Simulation summary

r²SCAN+rVV10 run on Sr4Ir (Cmce) finished: second-order elastic constant C44 = 6.4 GPa, second-order elastic constant C55 = 12.3 GPa, second-order elastic constant C66 = 7.4 GPa
r2SCAN run on La₂Rh₃CuAl₄ (P4̄m2) finished: worst-axis ρ0λ = 28.0 ×10⁻¹⁶ Ω m²
r²SCAN+rVV10 run on La₃Sb₂Se (Immm) finished: electronic DOS at the Fermi energy = 0.34 per eV per atom
r²SCAN with spin–orbit coupling run on Ca10VO4(PO4)5F2 (Pm) finished: spin splitting of the valence band = 2 meV, conduction band spin-splitting energy = 3 meV